We ran TPSS on monoclinic WO₃ [P2₁/c, #14] (remark: doubtful) and found that its hole mass (harmonic mean over directions) is 1.727 m_e.

We ran WC on MoTiN2 [P4/mmm] and found that its calculated band gap is 0.00 eV.